1. WRu3 (space group P63/mmc): DFT-r2SCAN bulk modulus 335 GPa
2. tetragonal ordered Ta0.5Nb0.5O2 (space group I41md, No. 109): DFT-r2SCAN V/N 11.8 Å3/atom
3. tetragonal Li3Mn4N4 (space group I-42m, No. 121): DFT-r2SCAN formation energy -0.47 eV per atom
4. tetragonal Ta3Si (space group I-4, No. 82): DFT-r2SCAN modulus of rigidity 91 GPa, Young's modulus 240 GPa
5. rhombohedral Ni3TlPbS2 (space group R-3m, No. 166): DFT-r2SCAN (remark: the magnetic order is undecided) site magnetic moment (max.) 0.22 Bohr magnetons, Js 0.07 T, absolute value of the spin polarization at EF 6 %, energy gain of the FM state over the most stable alternative spin configuration 3 meV per magnetic atom
6. Cu9Mg8Fe3Sb4O27 (space group P-62m): r2SCAN+U mass per unit volume 5.10 g/cm³, energy above the convex hull of competing phases 27 meV per atom
7. monoclinic AgCuRhTiO4 (space group Pm, No. 6): r2SCAN+U formation energy -1.59 eV per atom
8. triclinic Ta2NiO4Se2 (space group P-1, No. 2): r2SCAN+rVV10 calculated Eg 0.53 eV
9. tetragonal Cu3AsS4 (112) (space group I-42m, No. 121): r2SCAN+rVV10 surface energy σ 0.52 J m⁻²
10. orthorhombic CoGaNbO6 (space group Pnc2, No. 30): r2SCAN+U net spin moment 0.11 Bohr magnetons per atom
11. Na4HgZnO4 (space group P4/mmm): a learned potential, on a structure that the potential relaxed and DFT didn't MLIP-relaxed volume (no DFT relaxation) 14.76 Å3/atom, formation energy from a machine-learning potential on its own relaxed structure without DFT relaxation -1.377 eV per atom, ΔE_MLIP vs. competing phases (MLIP-relaxed, not DFT-relaxed) 59 meV per atom
12. chalcopyrite zinc silicon nitride: DFT-r2SCAN electronic contribution to the dielectric constant from r2SCAN 4.85
13. tetragonal Ti5Co8Rh2In5 (space group I4/mmm, No. 139): DFT-r2SCAN site magnetic moment (max.) 1.41 Bohr magnetons, Js 0.00 T, absolute value of the spin polarization at EF 0.00 %, energy gain of the FM state over the most stable alternative spin configuration -34 meV per magnetic atom
14. orthorhombic Tb3FeNi2C3 (space group Cccm, No. 66): DFT-r2SCAN (remark: 4f moments left out) net spin moment 0.00 Bohr magnetons per atom
15. K2HgZnH4 (space group I-42m): DFT-r2SCAN mass per unit volume 3.63 g/cm³, atomization energy per atom 1.83 eV per atom
16. rhombohedral Ba2MgIrO6 (02-21) (space group R-3m, No. 166): DFT-r2SCAN (remark: may be polar) surface energy σ 1.10 J m⁻²
17. trigonal GeSi2N4 (space group P-3m1, No. 164): r2SCAN+rVV10 mass per unit volume 4.41 g/cm³, atomization energy per atom 5.56 eV per atom
18. Fe2W2O9 (space group Cmc21): DFT-HSE06 calculated Eg 3.26 eV
19. monoclinic Ni2InAlO5 (space group C2/m, No. 12): r2SCAN+U formation energy -1.98 eV per atom
20. monoclinic LiBC2O6 (space group C2, No. 5): DFT-HSE06 calculated Eg 7.91 eV
21. hexagonal ZnTi4N3 (space group P63/mmc, No. 194): DFT-r2SCAN V/N 11.2 Å3/atom
22. tetragonal NdMn2SnSi (space group I4mm, No. 107): DFT-r2SCAN (remark: 4f moments left out) site magnetic moment (max.) 3.67 Bohr magnetons, Js 0.00 T, absolute value of the spin polarization at EF 0.00 %, energy gain of the FM state over the most stable alternative spin configuration -33 meV per magnetic atom
23. trigonal Y2TaS5 (space group P-3, No. 147): r2SCAN+rVV10 site magnetic moment (max.) 0.34 Bohr magnetons, Js 0.00 T, energy gain of the FM state over the most stable alternative spin configuration -25 meV per magnetic atom
24. ZrO2 (space group Cmcm): DFT-r2SCAN mass per unit volume 4.45 g/cm³, energy above the convex hull of competing phases 328 meV per atom, atomization energy per atom 7.21 eV per atom [lab value: ZrO2 (P21/c): cohesive energy = 7.59 eV per atom (atomization enthalpy at 298 K, from measured heats, thermochemical cycle); ZrO2 (phase not stated): density = 6.1 g/cm³ (structural zirconia ceramic)]